Relaxed structures from a DFT study of Mg on B's site in BN (F-43m)

They can include metastable forms and reference structures, such as a clean host or a free molecule. Learned potentials proposed many of the starting structures, and made any amorphous part.

A periodic cell (B107MgN108, net moment 1 μB), relaxed in HSE06:
216
Lattice="0 10.8294 0 -10.8294 0 0 0 0 10.8294" pbc="T T T"
Mg -10.823 0.007 0.008
B -3.611 -0.001 -0.001
B -1.808 5.415 0
B -3.623 7.207 0.004
B -0.001 7.219 -0.001
B -5.414 9.022 0
B -1.832 8.997 0.033
N -6.315 0.904 0.904
N -2.714 0.9 0.899
N -8.089 2.74 0.913
N -4.516 2.71 0.902
N -0.903 2.712 0.901
N -9.925 4.514 0.904
N -6.313 4.516 0.903
N -2.712 4.514 0.903
N -8.119 6.313 0.902
N -4.521 6.308 0.903
N -0.906 6.313 0.905
N -9.93 8.116 0.899
N -6.315 8.117 0.903
N -2.742 8.087 0.909
N -8.117 9.927 0.901
N -4.516 9.924 0.905
N -9.74 1.089 1.087
N -1.045 9.784 1.056
B -7.2 1.813 1.811
B -3.611 1.802 1.802
B -0.01 1.842 1.842
B -9.017 3.63 1.811
B -5.412 3.612 1.804
B -1.811 3.613 1.805
B -7.217 5.418 1.804
B -3.614 5.412 1.806
B -0.002 5.417 1.807
B -9.027 7.219 1.802
B -5.417 7.215 1.806
B -1.816 7.206 1.814
B -7.217 9.018 1.805
B -3.624 9.014 1.814
B -0.039 8.988 1.833
B -8.987 10.819 1.842
B -5.413 10.827 1.807
B -1.841 10.79 1.833
N -8.091 0.914 2.738
N -4.516 0.902 2.71
N -0.903 0.901 2.711
N -9.915 2.738 2.738
N -6.311 2.712 2.712
N -2.71 2.707 2.707
N -8.117 4.518 2.712
N -4.514 4.511 2.708
N -0.906 4.514 2.71
N -9.927 6.313 2.71
N -6.319 6.315 2.708
N -2.715 6.308 2.714
N -8.123 8.12 2.707
N -4.521 8.114 2.714
N -0.909 8.084 2.745
N -9.928 9.927 2.711
N -6.316 9.923 2.71
N -2.746 9.921 2.745
B -0.001 -0.001 3.614
B -9.018 1.812 3.629
B -5.412 1.805 3.611
B -1.811 1.805 3.612
B -7.217 3.613 3.612
B -3.612 3.609 3.609
B -0.009 3.625 3.625
B -9.025 5.418 3.611
B -5.416 5.414 3.61
B -1.811 5.413 3.614
B -7.22 7.217 3.609
B -3.614 7.215 3.614
B -0.006 7.205 3.624
B -9.024 9.019 3.612
B -5.416 9.019 3.614
B -1.816 9.014 3.623
B -7.204 10.82 3.625
B -3.625 10.824 3.624
N -9.925 0.904 4.514
N -6.314 0.904 4.516
N -2.712 0.903 4.514
N -8.117 2.712 4.518
N -4.514 2.708 4.511
N -0.906 2.71 4.513
N -9.926 4.516 4.516
N -6.317 4.512 4.512
N -2.712 4.511 4.512
N -8.121 6.315 4.511
N -4.515 6.314 4.513
N -0.905 6.308 4.52
N -9.926 8.117 4.514
N -6.318 8.118 4.512
N -2.714 8.115 4.52
N -8.119 9.924 4.513
N -4.521 9.924 4.52
N -0.904 9.925 4.513
B -1.807 0 5.415
B -7.218 1.805 5.417
B -3.614 1.806 5.412
B -0.002 1.807 5.416
B -9.025 3.612 5.417
B -5.416 3.61 5.414
B -1.81 3.614 5.413
B -7.219 5.414 5.414
B -3.612 5.415 5.415
B -0.004 5.415 5.415
B -9.023 7.216 5.412
B -5.415 7.217 5.415
B -1.808 7.217 5.418
B -7.216 9.019 5.413
B -3.612 9.021 5.418
B 0 9.022 5.415
B -9.023 10.827 5.416
B -5.414 10.825 5.415
N -8.119 0.902 6.313
N -4.521 0.904 6.309
N -0.905 0.905 6.313
N -9.927 2.71 6.313
N -6.319 2.708 6.315
N -2.715 2.713 6.309
N -8.121 4.511 6.315
N -4.515 4.513 6.314
N -0.905 4.52 6.308
N -9.925 6.309 6.309
N -6.316 6.314 6.314
N -2.71 6.317 6.317
N -8.116 8.114 6.309
N -4.512 8.119 6.317
N -0.903 8.119 6.315
N -9.925 9.924 6.313
N -6.309 9.924 6.308
N -2.71 9.926 6.315
B -3.622 0.002 7.207
B -0.001 -0.001 7.219
B -9.027 1.802 7.219
B -5.417 1.807 7.215
B -1.815 1.814 7.206
B -7.22 3.609 7.217
B -3.614 3.614 7.215
B -0.005 3.624 7.204
B -9.023 5.412 7.215
B -5.415 5.415 7.217
B -1.808 5.418 7.217
B -10.827 7.207 7.207
B -7.216 7.215 7.215
B -3.609 7.22 7.22
B -9.015 9.014 7.206
B -5.411 9.021 7.217
B -1.803 9.026 7.222
B -7.205 10.825 7.204
N -9.93 0.9 8.116
N -6.315 0.903 8.117
N -2.741 0.91 8.089
N -8.123 2.707 8.12
N -4.521 2.714 8.114
N -0.909 2.745 8.084
N -9.926 4.514 8.117
N -6.318 4.512 8.118
N -2.714 4.52 8.115
N -8.116 6.309 8.114
N -4.512 6.317 8.119
N -0.903 6.315 8.119
N -9.92 8.089 8.089
N -6.309 8.115 8.115
N -2.706 8.123 8.123
N -8.084 9.921 8.084
N -4.515 9.926 8.119
N -0.899 9.93 8.12
B -5.414 0 9.021
B -1.831 0.03 8.999
B -7.217 1.806 9.019
B -3.624 1.814 9.014
B -0.037 1.834 8.988
B -9.024 3.613 9.019
B -5.416 3.614 9.019
B -1.815 3.624 9.014
B -7.215 5.413 9.019
B -3.612 5.418 9.021
B 0 5.415 9.021
B -9.015 7.206 9.014
B -5.411 7.217 9.021
B -1.803 7.222 9.027
B -10.799 8.998 8.999
B -7.206 9.014 9.014
B -3.608 9.026 9.027
B -8.995 10.793 8.988
N -1.045 1.059 9.785
N -9.771 9.784 9.785
N -8.117 0.902 9.927
N -4.516 0.905 9.924
N -9.928 2.712 9.927
N -6.315 2.711 9.923
N -2.746 2.745 9.921
N -8.119 4.514 9.923
N -4.521 4.52 9.924
N -0.904 4.513 9.925
N -9.925 6.313 9.924
N -6.309 6.308 9.924
N -2.71 6.315 9.926
N -8.084 8.084 9.921
N -4.515 8.119 9.926
N -0.899 8.119 9.931
N -6.316 9.925 9.925
N -2.71 9.93 9.931
B -7.215 -0.001 10.828
B -8.985 1.844 10.822
B -5.413 1.807 10.827
B -1.842 1.834 10.792
B -7.203 3.626 10.821
B -3.625 3.624 10.824
B -0.001 3.614 10.828
B -9.022 5.417 10.827
B -5.414 5.415 10.826
B -7.205 7.204 10.824
B -8.995 8.987 10.792

A periodic cell (B107MgN108, charge +1, net moment 2 μB), relaxed in HSE06:
216
Lattice="0 10.8294 0 -10.8294 0 0 0 0 10.8294" pbc="T T T"
B -10.825 0.001 0.002
B -7.222 0 0.002
B -3.601 0.008 0.017
B -9.026 1.805 0.001
B -5.42 1.82 0.014
B -1.801 1.809 0.003
B -7.224 3.609 0.004
B -3.608 3.614 0.002
B 0 3.61 0.002
B -9.029 5.41 0.004
B -5.42 5.401 0.013
B -1.804 5.413 0.001
B -7.23 7.209 0.013
B -3.61 7.217 0.002
B -0.001 7.215 0.004
B -9.038 9.019 0.013
B -5.415 9.024 0.004
B -1.79 9.019 0.014
N -9.927 0.904 0.902
N -6.318 0.906 0.904
N -2.701 0.909 0.908
N -8.125 2.707 0.903
N -4.509 2.713 0.907
N -0.901 2.709 0.904
N -9.929 4.51 0.905
N -6.319 4.504 0.911
N -2.706 4.512 0.902
N -8.129 6.311 0.91
N -4.512 6.314 0.905
N -0.903 6.315 0.903
N -9.935 8.12 0.911
N -6.319 8.12 0.905
N -2.704 8.121 0.904
N -8.125 9.927 0.905
N -4.509 9.93 0.905
N -0.896 9.93 0.907
B -9.027 0.001 1.801
B -5.414 0.004 1.803
B -1.8 0.003 1.805
B -7.222 1.809 1.801
B -3.607 1.81 1.805
B 0.001 1.806 1.804
B -9.026 3.61 1.805
B -5.418 3.611 1.803
B -1.804 3.61 1.804
B -7.224 5.411 1.806
B -3.609 5.413 1.801
B 0 5.413 1.805
B -9.029 7.215 1.806
B -5.416 7.217 1.803
B -1.801 7.217 1.801
B -10.828 9.021 1.803
B -7.222 9.024 1.803
B -3.606 9.026 1.803
N -8.127 0.909 2.7
N -4.51 0.907 2.704
N -0.901 0.905 2.706
N -9.928 2.709 2.706
N -6.319 2.714 2.7
N -2.704 2.708 2.706
N -8.125 4.512 2.708
N -4.509 4.507 2.701
N -0.901 4.511 2.706
N -9.927 6.315 2.708
N -6.319 6.314 2.705
N -2.701 6.312 2.7
N -8.125 8.12 2.705
N -4.51 8.121 2.705
N -0.896 8.12 2.7
N -9.932 9.93 2.701
N -6.318 9.929 2.705
N -2.703 9.93 2.704
B -7.227 0.009 3.591
B -3.604 0.006 3.602
B -0.001 0.003 3.605
B -9.028 1.809 3.605
B -5.411 1.823 3.592
B -1.802 1.808 3.607
B -7.223 3.613 3.605
B -3.607 3.609 3.605
B 0.001 3.61 3.608
B -9.026 5.413 3.609
B -5.421 5.401 3.594
B -1.801 5.412 3.605
B -10.826 7.217 3.605
B -7.225 7.214 3.604
B -3.6 7.212 3.591
B -9.039 9.019 3.594
B -5.414 9.025 3.601
B -1.787 9.029 3.592
N -9.933 0.909 4.505
N -6.326 0.939 4.475
N -2.705 0.904 4.51
N -8.127 2.715 4.506
N -4.51 2.711 4.508
N -0.901 2.708 4.509
N -9.927 4.512 4.51
N -6.318 4.511 4.509
N -2.701 4.506 4.505
N -8.123 6.317 4.513
N -4.5 6.287 4.48
N -0.895 6.312 4.506
N -9.929 8.121 4.509
N -6.316 8.123 4.508
N -2.671 8.114 4.475
N -8.152 9.939 4.48
N -4.512 9.927 4.506
N -0.899 9.93 4.508
B -9.042 0.008 5.406
B -5.424 0.041 5.373
B -1.798 0.006 5.409
B -7.227 1.824 5.405
B -3.604 1.812 5.409
B -0.001 1.81 5.411
B -9.027 3.614 5.413
B -5.414 3.611 5.411
B -1.8 3.609 5.411
B -10.825 5.412 5.413
B -7.223 5.412 5.415
B -3.601 5.398 5.406
B -9.027 7.217 5.415
B -5.412 7.183 5.383
B -1.786 7.212 5.405
B -10.828 9.026 5.411
B -7.257 9.027 5.383
B -3.568 9.016 5.373
N -4.338 7.96 6.143
N -6.479 10.101 6.143
N -8.152 0.934 6.304
N -4.512 0.909 6.316
N -0.899 0.907 6.314
N -9.932 2.713 6.314
N -6.318 2.71 6.315
N -2.703 2.711 6.314
N -8.125 4.51 6.316
N -4.509 4.51 6.314
N -0.896 4.507 6.314
N -9.93 6.314 6.316
N -6.315 6.314 6.319
N -2.675 6.287 6.304
N -8.125 8.124 6.319
N -0.9 8.121 6.315
N -9.929 9.93 6.314
N -2.701 9.928 6.316
B -10.828 0.004 7.218
B -7.256 0.032 7.217
B -3.569 0.041 7.229
B -9.039 1.82 7.225
B -5.414 1.813 7.219
B -1.787 1.823 7.216
B -10.828 3.611 7.223
B -7.222 3.612 7.22
B -3.606 3.611 7.218
B -9.038 5.401 7.225
B -5.415 5.41 7.22
B -1.79 5.401 7.225
B -10.827 7.217 7.22
B -3.578 7.183 7.217
B -9.029 9.024 7.22
Mg -5.411 9.028 7.215
B -1.797 9.025 7.219
B -7.253 7.187 7.259
N -9.929 0.906 8.123
N -6.316 0.906 8.121
N -2.67 0.939 8.13
N -8.125 2.709 8.124
N -4.51 2.709 8.123
N -0.896 2.714 8.123
N -9.935 4.504 8.124
N -6.319 4.51 8.124
N -2.704 4.511 8.123
N -8.158 6.281 8.128
N -4.515 6.314 8.12
N -0.901 6.314 8.124
N -9.929 8.12 8.124
N -2.704 8.123 8.121
N -8.125 9.925 8.12
N -0.9 9.929 8.123
N -6.459 7.98 8.263
N -4.339 10.1 8.282
B -9.027 0 9.027
B -1.786 0.01 9.032
B -10.826 1.809 9.027
B -7.225 1.81 9.03
B -3.6 1.823 9.032
B -9.029 3.609 9.029
B -5.416 3.612 9.027
B -1.801 3.613 9.027
B -7.23 5.401 9.035
B -3.61 5.412 9.027
B -0.001 5.411 9.029
B -9.038 7.209 9.035
B -1.8 7.214 9.03
B -10.827 9.024 9.027
B -5.411 0.031 9.061
B -5.454 7.187 9.057
B -7.252 8.985 9.057
B -3.578 9.028 9.061
N -8.122 0.902 9.927
N -0.895 0.909 9.932
N -9.927 2.707 9.929
N -6.319 2.709 9.93
N -2.701 2.715 9.932
N -8.129 4.504 9.933
N -4.512 4.51 9.93
N -0.903 4.512 9.929
N -9.935 6.311 9.933
N -2.708 6.317 9.927
N -4.515 8.124 9.93
N -0.901 8.12 9.93
N -9.929 9.927 9.93
N -6.315 9.925 9.93
N -4.5 0.934 9.957
N -6.323 6.281 9.963
N -8.158 8.116 9.963
N -2.675 9.939 9.957

A periodic cell (B107MgN108, net moment 1 μB), relaxed in HSE06:
216
Lattice="0 10.8294 0 -10.8294 0 0 0 0 10.8294" pbc="T T T"
B -10.827 0.002 0.002
B -3.6 0.01 0.012
B -9.024 1.805 0.001
B -5.41 1.82 0.013
B -1.8 1.809 0.003
B -7.221 3.608 0.003
B -3.607 3.614 0.001
B 0 3.611 0.001
B -9.029 5.411 0.003
B -5.419 5.403 0.011
B -7.229 7.209 0.012
B -0.004 7.217 0.001
B -9.039 9.02 0.013
B -5.414 9.024 -0.001
B -1.793 9.027 0.011
B -7.217 10.827 -0.001
N -9.926 0.904 0.903
N -6.317 0.906 0.905
N -2.7 0.909 0.909
N -8.123 2.707 0.903
N -4.51 2.716 0.909
N -0.9 2.709 0.904
N -9.928 4.51 0.904
N -6.318 4.504 0.91
N -2.705 4.513 0.901
N -8.129 6.31 0.909
N -4.512 6.315 0.903
N -0.903 6.315 0.901
N -9.935 8.12 0.91
N -6.32 8.12 0.905
N -2.705 8.122 0.903
N -8.125 9.927 0.905
N -4.509 9.93 0.905
N -0.894 9.929 0.909
B -9.026 0 1.8
B -5.412 0.003 1.801
B -1.801 0.002 1.806
B -7.219 1.808 1.8
B -3.605 1.81 1.804
B 0.001 1.806 1.804
B -9.025 3.61 1.804
B -5.412 3.611 1.803
B -1.803 3.611 1.803
B -7.221 5.411 1.805
B -3.607 5.413 1.799
B 0 5.413 1.803
B -9.029 7.215 1.805
B -5.415 7.217 1.802
B -1.802 7.217 1.799
B -7.222 9.023 1.801
B -3.607 9.025 1.802
B 0 9.021 1.803
N -8.127 0.908 2.7
N -4.509 0.906 2.704
N -0.901 0.904 2.707
N -9.927 2.708 2.706
N -6.318 2.712 2.701
N -2.703 2.707 2.706
N -8.123 4.511 2.707
N -4.51 4.504 2.698
N -0.9 4.51 2.704
N -9.927 6.313 2.706
N -6.318 6.313 2.703
N -2.701 6.311 2.698
N -8.125 8.119 2.704
N -4.51 8.121 2.704
N -0.894 8.12 2.698
N -9.931 9.929 2.702
N -6.319 9.929 2.704
N -2.703 9.928 2.703
B -7.226 0.008 3.588
B -3.604 0.001 3.605
B -0.003 0 3.606
B -9.027 1.808 3.605
B -5.407 1.822 3.591
B -1.803 1.805 3.608
B -7.219 3.614 3.606
B -3.604 3.609 3.604
B 0.001 3.61 3.608
B -9.024 5.413 3.608
B -5.41 5.4 3.593
B -1.8 5.411 3.604
B -10.828 7.215 3.604
B -7.22 7.214 3.605
B -3.599 7.21 3.594
B -9.04 9.016 3.592
B -5.414 9.024 3.603
B -1.79 9.02 3.594
N -9.933 0.908 4.506
N -6.328 0.936 4.478
N -2.705 0.903 4.511
N -8.127 2.714 4.506
N -4.509 2.71 4.507
N -0.901 2.707 4.509
N -9.926 4.511 4.509
N -6.317 4.509 4.508
N -2.7 4.504 4.504
N -8.122 6.316 4.511
N -4.506 6.28 4.473
N -0.894 6.31 4.504
N -9.928 8.119 4.508
N -6.316 8.122 4.506
N -2.67 8.117 4.473
N -8.153 9.939 4.48
N -4.513 9.927 4.505
N -0.899 9.928 4.508
B -9.044 0.008 5.406
B -5.407 0.04 5.373
B -7.226 1.825 5.405
B -3.604 1.809 5.412
B -0.003 1.807 5.413
B -9.026 3.614 5.413
B -5.412 3.612 5.411
B -1.801 3.608 5.411
B -10.827 5.411 5.411
B -7.217 5.414 5.416
B -3.6 5.401 5.403
B -9.027 7.214 5.413
B -5.377 7.183 5.384
B -1.791 7.21 5.404
B -7.257 9.015 5.376
B -3.574 8.988 5.384
B -0.002 9.023 5.411
B -1.804 10.827 5.416
N -6.502 10.115 6.128
N -4.37 7.98 6.159
N -8.153 0.934 6.304
N -4.512 0.908 6.316
N -0.899 0.906 6.315
N -9.931 2.712 6.314
N -6.319 2.71 6.314
N -2.703 2.71 6.315
N -8.125 4.509 6.315
N -4.509 4.509 6.313
N -0.894 4.504 6.314
N -9.929 6.313 6.315
N -6.314 6.312 6.318
N -2.674 6.284 6.308
N -8.126 8.122 6.317
N -0.899 8.12 6.313
N -9.929 9.929 6.314
N -2.702 9.925 6.318
B -7.257 0.038 7.228
B -0.002 0.003 7.22
B -9.04 1.821 7.227
B -5.414 1.81 7.219
B -1.79 1.82 7.223
B -7.222 3.612 7.22
B -3.607 3.611 7.218
B 0 3.611 7.222
B -9.039 5.4 7.223
B -5.414 5.414 7.219
B -1.793 5.403 7.215
B -3.585 7.194 7.188
B -0.001 7.218 7.218
B -9.029 9.024 7.219
Mg -5.423 9.032 7.211
B -1.804 9.024 7.219
B -3.574 0.03 7.255
B -7.248 7.184 7.257
N -9.928 0.906 8.124
N -6.316 0.908 8.121
N -2.67 0.941 8.126
N -8.125 2.709 8.124
N -4.51 2.709 8.122
N -0.894 2.716 8.123
N -9.935 4.504 8.123
N -6.32 4.509 8.123
N -2.705 4.511 8.121
N -8.16 6.279 8.127
N -4.516 6.315 8.117
N -0.901 6.315 8.121
N -9.928 8.121 8.122
N -2.706 8.126 8.117
N -8.126 9.926 8.12
N -0.899 9.93 8.123
N -6.471 7.98 8.263
N -4.37 10.084 8.263
B -9.027 0.001 9.029
B -1.791 0.01 9.033
B -10.828 1.809 9.028
B -7.22 1.809 9.029
B -3.599 1.819 9.033
B -9.029 3.609 9.028
B -5.415 3.611 9.026
B -1.802 3.614 9.026
B -7.229 5.401 9.034
B -3.612 5.418 9.021
B -0.004 5.413 9.026
B -9.038 7.209 9.034
B -5.449 7.193 9.05
B -1.807 7.222 9.021
B -0.001 9.025 9.025
B -3.585 9.055 9.049
B -5.377 0.03 9.06
B -7.248 8.986 9.059
N -8.122 0.902 9.927
N -0.894 0.909 9.933
N -9.927 2.707 9.93
N -6.318 2.71 9.93
N -2.701 2.716 9.932
N -8.129 4.504 9.933
N -4.512 4.51 9.928
N -0.903 4.513 9.928
N -9.935 6.311 9.932
N -2.709 6.319 9.924
N -4.516 8.126 9.928
N -0.901 8.122 9.928
N -9.929 9.928 9.93
N -6.314 9.925 9.931
N -4.506 0.941 9.963
N -6.324 6.283 9.96
N -8.16 8.116 9.964
N -2.674 9.935 9.959
B -1.806 5.416 10.827
B -3.612 7.222 10.825

A periodic cell (B107MgN108, charge -1), relaxed in HSE06:
216
Lattice="0 10.8294 0 -10.8294 0 0 0 0 10.8294" pbc="T T T"
B -7.221 0 -0.001
B -3.608 0 -0.001
B -8.997 1.832 0.036
B -5.414 1.807 -0.001
B -7.206 3.623 0.004
B 0.001 3.608 -0.001
B -9.022 5.415 -0.001
B -5.414 5.415 -0.001
B -1.806 5.415 -0.001
B -3.623 7.206 0.004
B 0.001 7.221 -0.001
B -5.414 9.023 -0.001
B -1.832 8.997 0.036
N -6.313 0.905 0.904
N -2.712 0.9 0.899
N -8.084 2.745 0.908
N -4.514 2.711 0.903
N -0.9 2.712 0.899
N -9.924 4.516 0.904
N -6.308 4.521 0.904
N -2.711 4.515 0.903
N -8.118 6.315 0.903
N -4.52 6.309 0.904
N -0.905 6.314 0.904
N -9.929 8.117 0.899
N -6.314 8.118 0.903
N -2.745 8.084 0.908
N -8.117 9.929 0.899
N -4.515 9.924 0.904
N -9.776 1.053 1.052
N -1.052 9.777 1.052
B -8.997 0.037 1.831
B -5.414 0 1.806
B -10.792 1.832 1.831
B -7.206 1.815 1.813
B -3.607 1.802 1.801
B -9.014 3.623 1.813
B -5.411 3.612 1.806
B -1.801 3.607 1.801
B -7.217 5.418 1.806
B -3.612 5.412 1.806
B 0.001 5.415 1.806
B -9.027 7.222 1.801
B -5.417 7.217 1.806
B -1.814 7.207 1.813
B -7.222 9.028 1.801
B -3.622 9.015 1.813
B -0.036 8.997 1.831
B -1.832 10.793 1.831
N -8.084 0.909 2.745
N -4.514 0.904 2.71
N -0.9 0.9 2.712
N -9.92 2.745 2.745
N -6.308 2.714 2.714
N -2.706 2.707 2.706
N -8.115 4.521 2.714
N -4.511 4.512 2.709
N -0.903 4.515 2.71
N -9.925 6.315 2.71
N -6.317 6.318 2.709
N -2.714 6.309 2.714
N -8.122 8.123 2.706
N -4.52 8.115 2.714
N -0.908 8.084 2.745
N -9.929 9.929 2.712
N -6.314 9.926 2.71
N -2.745 9.921 2.745
B -7.206 0.005 3.622
B 0.001 0 3.607
B -9.014 1.815 3.622
B -5.411 1.807 3.611
B -1.801 1.802 3.606
B -10.824 3.623 3.622
B -7.215 3.614 3.613
B -3.608 3.609 3.608
B -9.022 5.418 3.611
B -5.414 5.415 3.61
B -1.806 5.412 3.611
B -7.22 7.221 3.608
B -3.613 7.216 3.613
B -0.004 7.206 3.622
B -9.027 9.028 3.606
B -5.417 9.023 3.611
B -1.814 9.015 3.622
B -3.623 10.825 3.622
N -9.924 0.905 4.515
N -6.308 0.904 4.52
N -2.711 0.904 4.514
N -8.115 2.714 4.52
N -4.512 2.71 4.511
N -0.903 2.711 4.514
N -9.925 4.521 4.52
N -6.315 4.514 4.514
N -2.709 4.512 4.511
N -8.119 6.317 4.511
N -4.514 6.315 4.514
N -0.904 6.309 4.52
N -9.925 8.118 4.514
N -6.317 8.12 4.511
N -2.714 8.115 4.52
N -8.118 9.926 4.514
N -4.52 9.925 4.52
N -0.905 9.924 4.515
B -9.022 0 5.414
B -5.414 0 5.414
B -1.806 0 5.414
B -7.217 1.807 5.417
B -3.612 1.807 5.411
B 0.001 1.807 5.414
B -9.022 3.612 5.417
B -5.414 3.611 5.414
B -1.806 3.612 5.411
B -7.218 5.415 5.414
B -3.61 5.415 5.414
B 0.001 5.415 5.414
B -9.022 7.217 5.411
B -5.414 7.219 5.414
B -1.806 7.217 5.417
B -7.217 9.023 5.411
B -3.612 9.023 5.417
B 0.001 9.023 5.414
N -8.118 0.903 6.314
N -4.52 0.904 6.308
N -0.905 0.905 6.313
N -9.926 2.711 6.314
N -6.317 2.71 6.317
N -2.714 2.714 6.308
N -8.119 4.512 6.317
N -4.514 4.514 6.314
N -0.904 4.521 6.308
N -9.925 6.309 6.308
N -6.315 6.315 6.314
N -2.709 6.318 6.317
N -8.115 8.115 6.308
N -4.511 8.12 6.317
N -0.903 8.118 6.314
N -9.924 9.924 6.313
N -6.308 9.925 6.308
N -2.711 9.926 6.314
B -3.623 0.005 7.205
B 0.001 0 7.22
B -9.027 1.802 7.222
B -5.417 1.807 7.216
B -1.814 1.815 7.206
B -7.221 3.608 7.22
B -3.613 3.614 7.215
B -0.004 3.623 7.205
B -9.022 5.412 7.216
B -5.414 5.415 7.218
B -1.806 5.418 7.216
B -10.824 7.206 7.205
B -7.215 7.216 7.215
B -3.608 7.221 7.22
B -9.014 9.015 7.206
B -5.411 9.023 7.216
B -1.801 9.028 7.221
B -7.206 10.825 7.205
N -9.929 0.9 8.116
N -6.314 0.904 8.118
N -2.745 0.909 8.083
N -8.123 2.707 8.122
N -4.52 2.714 8.114
N -0.908 2.745 8.083
N -9.926 4.515 8.118
N -6.317 4.512 8.119
N -2.714 4.521 8.114
N -8.115 6.309 8.114
N -4.512 6.317 8.119
N -0.903 6.315 8.118
N -9.92 8.084 8.083
N -6.308 8.115 8.114
N -2.706 8.123 8.122
N -8.084 9.921 8.083
N -4.514 9.926 8.118
N -0.9 9.93 8.116
B -5.414 0 9.022
B -1.832 0.037 8.996
B -7.222 1.802 9.027
B -3.622 1.815 9.014
B -0.037 1.832 8.996
B -9.027 3.607 9.027
B -5.417 3.612 9.022
B -1.814 3.623 9.014
B -7.217 5.412 9.022
B -3.612 5.418 9.022
B 0.001 5.415 9.022
B -9.014 7.207 9.014
B -5.411 7.217 9.022
B -1.801 7.222 9.027
B -10.792 8.997 8.996
B -7.206 9.015 9.014
B -3.607 9.028 9.027
B -8.997 10.792 8.996
N -1.052 1.053 9.776
N -9.776 9.777 9.776
N -8.117 0.9 9.929
N -4.515 0.905 9.924
N -9.929 2.712 9.929
N -6.314 2.711 9.925
N -2.745 2.745 9.92
N -8.118 4.515 9.925
N -4.52 4.521 9.924
N -0.905 4.516 9.924
N -9.924 6.314 9.924
N -6.308 6.309 9.924
N -2.711 6.315 9.925
N -8.084 8.084 9.92
N -4.514 8.118 9.925
N -0.899 8.117 9.929
N -6.313 9.924 9.924
N -2.712 9.93 9.929
Mg 0.001 0 10.828
B -1.832 1.832 10.792
B -3.623 3.623 10.824
B -7.206 7.206 10.824
B -8.997 8.997 10.792
